Calculations on KInBr2 (Cmcm, No. 63) with HSE06+D3 yield a calculated band gap Eg of 1.93 eV.
Calculations on Li2SiSb (P4/mmm, No. 123) with r²SCAN yield a calculated band gap Eg of 0.00 eV.